Simulation summary

compound & space group & case & method & remark & result \\
\hline
V_O near the interface of m-HfO$_{2}$ (001) over amorphous SiO$_{2}$ & - & m-HfO$_{2}$, 0.8 Å from interface 2, 2×Hf coordination & HSE06 & one site in one model; a lower electronic state wasn't relaxed; this method missed its lab check & defect effective U parameter centered on charge state -1 0.49 eV \\
gas-phase reaction SeH(vinyl) → Se + C2H4 & - & - & PBE0-D3(BJ) & not checked against measurements; the products need a change of spin & enthalpy of activation at 298 K (one step) 170.4 kJ mol⁻¹; one-step activation entropy at 298 K and 1 bar 2 J/(mol K) \\
Pt/1T-TiS$_{2}$ monolayer with one upper-face S monovacancy (one Pt atom, no substrate) & - & initial adsorption site, atom arriving from below & r2SCAN+rVV10 & - & q$_{Bader}$(Pt) -0.36 e; nearest-neighbour Pt–S distance 2.26 Å; nearest-neighbour Pt–Ti distance 2.60 Å \\
H/Si(110) (1 H on each first-layer Si) & - & SiH3Cl adsorbed, 1.25 nm² supercell, gas pressure 10 Pa & transition-state theory on rev-vdW-DF2//r2SCAN+rVV10 & not checked against measurements & log10 θ$_{mol}$,eq (fractional, non-reactive) at 250 °C -9.3 \\
amorphous Si$_{3}$N$_{4}$, surface groups: 4.3 NH$_{2}$/nm² + 4.3 NH/nm² & - & reaction N-H* + SiH2I2 → N-SiH2I* + HI, surface cell area 1.16 nm² & r2SCAN+rVV10 & not checked against measurements; its edge-sharing tetrahedra may be unusually reactive; one patch of a glass that a learned potential made; the slab has a lower form & reaction energy to the fully separated products, referenced to the separated reactants -0.27 eV \\
scandium trialuminide & Pm$\bar{3}$m & Zn dissolved, rich conditions defined by equilibrium with the elemental solids or by vacancy formation energies falling to zero, other intermetallic or compound phases disregarded & RPBE on r2SCAN geometries & the same calculation in r2SCAN missed its lab check & equilibrium activation energy for diffusion by the Al vacancy mechanism, relative to its most stable site (Al-rich limit) 2.31 eV; activation energy for Al-vacancy-mediated diffusion at equilibrium under Sc-rich conditions, referenced to the most stable site 1.73 eV \\
interstitial O$_{2}$ molecule in a-InGaO with In:Ga = 2:1 & - & next to a cavity, relaxed structure at charge 0: triplet O$_{2}$ bound to In through one O at 2.62 Å, second O not metal-bound & HSE06 (relaxed in HSE06) & a learned potential made the glass; not checked against measurements, and a related check on crystals missed; one site in one model & effective correlation energy U 0.30 eV \\
alpha-Al2O3 & R-3c & interstitial H next to interstitial O, charge +1 & r2SCAN & - & Al Bader charge averaged over 2 atoms located 3.2 Å from the center of the defect 2.51 e; atoms-in-molecules (AIM) charge of one oxygen atom 3.5 Å from the defect's center -1.67 e \\
dissociative electron attachment to gas-phase P(SiH$_{3}$)$_{3}$ producing P(SiH$_{3}$)$_{2}$⁻ and SiH$_{3}$ & - & - & ωB97M-V//ωB97X-D3(BJ) & not checked against measurements & 0 K thermochemical threshold energy 0.85 eV \\
4H-carborundum & - & Na replacing Si (NaSi), polytype 4H, cubic (k) Si site, charge state -3, direction-averaged, carrier scattering of phonons omitted & r2SCAN + T-matrix and Boltzmann transport & this method missed its lab check on dopants that give free carriers; the defect's scattering is probably a little low & phononic thermal conductivity at 300 K with 1 × 10¹⁷ defects per cubic centimeter 428 W/(m K); phonon heat conductivity for 1 × 10¹⁸ defects per cubic centimetre at 300 K 420 W/(m K); phononic thermal conductivity at 300 K with 1 × 10¹⁹ defects per cubic centimetre 366 W/(m K); phonon thermal conductivity at 300 K and a defect density of 1 × 10²⁰ cm⁻³ 224 W/(m K); k$_{L}$ (300 K, defect conc. 1e21 cm⁻³) 99.2 W/(m K) \\
CH3CH2CH3 adsorbed on Si-terminated IrSi(011) (axes b < a < c) & - & - & rev-vdW-DF2 & - & adsorption zero-point energy difference, adsorbed minus free state -0.01 eV; net QTAIM charge on the adsorbate -0.02 e; ΔΦ$_{ads}$ at an area of 1.57 nm² per adsorbate -0.13 eV; upper end of the adsorbate's harmonic vibrational spectrum 2998 cm⁻¹ \\
an isolated pair of neutral P and Re atoms & - & lowest electronic state found, classical scattering by the repulsive part of the potential, by centre-of-mass energy & scalar-relativistic CCSD(T) & not checked against measurements & momentum-transfer cross section at 100 eV 3.99 Å²; momentum-transfer cross section at 300 eV 2.48 Å² \\
Pca21-phase ZrO$_{2}$ doped with 6.25% La and 3.12% Ti (cation-site basis) and containing 1.56% compensating O vacancies (O-site basis) & - & zero external stress, random alloy modelled by one Zr$_{29}$La$_{2}$TiO$_{63}$ SQS & PBEsol & not checked against measurements & arithmetic mean of the Voigt and Reuss bulk moduli 185 GPa; shear modulus (Voigt–Reuss–Hill average) 89 GPa \\
a-InGaZnO$_{4}$ (cooling rate 3 K/ps) & - & O atom (bonded to 1 In and 3 Zn; 3.36 Å from the defect) at an O vacancy holding two H (charge +2; as one H on metal and a hydroxyl; the missing O was bonded to 3 In and 1 Zn; nearest metals In at 2.1 Å, In at 2.1 Å, In at 2.6 Å, Zn at 2.7 Å and Ga at 3.2 Å) & LAK on r2SCAN geometries & such values missed their lab check; a learned potential made the glass & ¹⁷O quadrupole coupling C_Q (eQV_zz/h) -1.52 MHz \\
Fe2P-type dipalladium silicide & - & - & HSE06 & not checked against measurements & (ρ₀λ)_a, constant mean free path 22.9 ×10⁻¹⁶ Ω m²; c-axis ρ₀λ figure of merit in the constant-mean-free-path approximation 14.2 ×10⁻¹⁶ Ω m²; ρλ averaged over directions at constant λ 19.0 ×10⁻¹⁶ Ω m² \\
hydroxylated monoclinic HfO2(-111), with 2.3 terminal OH, 2.3 bridging OH and 2.3 H2O per nm² & - & etch step *Hf + *OH + HF(g) + NH3(g) → *Hf-F + H2O(g) + NH3(g) (HF turning OH into H2O, with NH3 as the proton's relay), 1.31 nm² cell & HSE06-D3(BJ)//r2SCAN+rVV10 & not checked against measurements; a better way to the gas may need less; a higher saddle may lie on the way; the saddle covers only a later part of the step & overall barrier including desorption (largest rise from any state to a later one) 1.85 eV \\
RbAu$_{5}$ & P6/mmm & geometry optimized at the r²SCAN level & r2SCAN & - & average Fermi velocity 9.90 ×10⁵ m/s \\
quartz (silicon dioxide) & P3$_{2}$21 & O interstitial (O$_\text{i}$), charge 0, atom: O with 1 O at 1.48 Å and 1 Si at 1.66 Å, part of the defect & HSE06 ΔSCF on r2SCAN geometries & such values missed their lab check & change in oxygen 1s binding energy from its perfect-crystal value 1.02 eV \\
borophosphosilicate glass with three B and two P to 14 Si (modelled as Si28B6P4O75) & - & reaction P=O + NH3 → P(NH2)-OH of one molecule with one P=O bond, mean over 3 typical bonds & r2SCAN+rVV10 & this method missed its lab check on reaction energies; the glass is a bond-switching model & reaction energy relative to the gas-phase molecule and the pristine glass (negative = exothermic) 0.63 eV \\
bare Ru(0001) & - & reaction [C5H9O2]* + Ru(tmm)(CO)3 → [C5H9O2]Ru(tmm)(CO)2* + CO (Ru(tmm)(CO)3 = tricarbonyl(trimethylenemethane)ruthenium) at a full inhibitor layer of pivalic acid (bound by tBuCOOH → C5H9O2* + ½ H2; 3.8 per nm²), 1.57 nm² cell & r2SCAN+rVV10 & not checked against measurements; from a constrained structure, not a true saddle & ΔE‡ relative to the separated reactants 2.96 eV; energy barrier with respect to the adsorbed state 3.57 eV \\
gas-phase reaction RhCp(CO)(PEt3) → RhCp(CO) + PEt3 & - & - & CCSD(T)//PBE0-D3(BJ) & not checked against measurements; a ground state's spin is unsure & bond strength as the dissociation enthalpy at T = 298 K 271.4 kJ mol⁻¹ \\
amorphous Al2O3 between TiN(001) electrodes & - & Al atom (bonded to 4 O at 1.74 to 1.78 Å; 4.9 Å into the amorphous Al2O3 from the electrode's outer plane) in a stack & LAK ΔSCF on r2SCAN geometries & atoms' shifts narrowly missed their lab check; one small model of the interface; the stack has a lower, rebuilt form; the oxide's binding energies are probably too high & Al 2p XPS peak position in binding energy (E$_{F}$ = 0, calibrated to one measured peak) 75.81 eV \\
reaction Ti(N(CH3)2)2Cl* → Ti(N(CH3)2)2* + Cl* on Si-terminated C54-TiSi2(111) & - & - & rev-vdW-DF2 & this method missed its lab check & barrier height from the adsorbed reactant to the transition state 0.65 eV \\
aqueous cleavage of the B-O bond of B(OH)2-OSi(OH)3 (a cluster model of borosilicate glass) by F⁻ with NH4⁺ & - & associative reaction path, 1 M etchant as a preformed complex, 3 added explicit waters & ωB97M-V/C-PCM//B3LYP-D4 & this method missed its lab check & Gibbs free energy of the reactant complex relative to the separated reactants at 25 °C 4.6 kJ mol⁻¹; Gibbs free energy of the first transition state (B-F bond formation) relative to the separated reactants at 25 °C 35.2 kJ mol⁻¹; G(adduct intermediate) − G(separated reactants) at 25 °C -5.0 kJ mol⁻¹; Gibbs energy of the B–O cleavage transition state (TS2) at 25 °C measured from the reactants at infinite separation 54.2 kJ mol⁻¹; G$_{rel}$ of the product complex (25 °C, reference: infinitely separated reactants) 1.3 kJ mol⁻¹ \\
free-standing (011) slab of polar orthorhombic (Pca21) Hf$_{0.5}$Zr$_{0.5}$O$_{2}$ with 8 cation layers & - & polar c axis, alternating Hf/Zr planes, 3 × (O → 2 F) per 37 Å² surface cell on each side & PBEsol on r2SCAN+rVV10 geometries & not checked against measurements; includes the effect of the field from its faces' net charge; rough, as the bare film leaves this phase & energy of the exchange reaction between the bare film and HF, evolving H$_{2}$O, per O replaced by 2 F (negative if exothermic) -1.502 eV \\
the gas-phase dissociation SOF4 → SF4 + O & - & - & B2GP-PLYP-D3(BJ)//ωB97X-D3(BJ) & not checked against measurements & bond dissociation energy (BDE) at 0 K 3.57 eV \\
an isolated pair of neutral K and Ag atoms & - & lowest electronic state found & scalar-relativistic r2SCAN & - & E(HOMO) at a distance of 0.25 Å -8.02 eV; E(HOMO) at a distance of 0.3 Å -7.50 eV; E(HOMO) at a distance of 0.35 Å -5.77 eV; E(HOMO) at a distance of 0.4 Å -4.78 eV; E(HOMO) at a distance of 0.45 Å -1.81 eV; E(HOMO) at a distance of 0.5 Å -2.28 eV \\
amorphous phase of In-Ga-Zn-O with 2:2:1 cation stoichiometry & - & O atom (bonded to 3 In and 1 Ga at 1.94 to 2.36 Å), non-defective cell, melt-quench realization 1 & r2SCAN & such values missed their lab check; a learned potential made the glass & ¹⁷O quadrupole coupling C_Q (eQV_zz/h) 2.89 MHz; quadrupolar asymmetry 0.46 \\
gaseous ReF & - & name: rhenium monofluoride & ωB97M-V//ωB97X-D3(BJ) & a ground state's spin is unsure & ΔE for cation relaxation from the neutral equilibrium structure -0.02 eV; E(anion, optimized) − E(anion, neutral geometry) -0.30 eV \\
one N dopant at a first-layer Mo lattice site of the Mo(111) slab & - & N shifts off the site during geometry optimization & rev-vdW-DF2 & this method missed its lab check on pure metals & reaction energy of N-for-Mo substitution by NH$_{3}$ gas, with 3/2 H$_{2}$(g) and solid Mo as by-products -0.34 eV; seg. energy (ref. like site at depth 5.2 Å, negative favors this site) -2.70 eV \\
clean Si-Co-Si trilayer-terminated CoSi$_{2}$(111) & - & C atom (in C4CoO4; bonded to O and Co, and to Co of the surface) of reacted Co2(CO)8 (split into 2 × C4CoO4 (on Co and Si)), θ = 0.91 nm⁻² & r2SCAN ΔSCF on r2SCAN+rVV10 geometries & not checked against measurements; other products may be lower & C 1s CLS with the bare substrate's work function added, vs. gaseous Co$_{2}$(CO)$_{8}$ (C site bonded to O and Co) -2.46 eV; initial-state part of the C 1s shift (relative to C bonded to O and Co in gaseous Co2(CO)8, after adding the adsorbate-free surface's work function) -0.02 eV; final-state (screening) part of the C 1s shift (relative to C bonded to O and Co in gaseous Co2(CO)8, after adding the adsorbate-free surface's work function) -2.44 eV \\
N solute at the Rh Σ5(310)[001] STGB (fcc) & - & solute coverage of 1.09 nm⁻² & PBEsol & the same calculation in r2SCAN missed its lab check & E$_{seg}$ at the most stable site (reference: most stable site in bulk Rh, negative = bound) -1.31 eV \\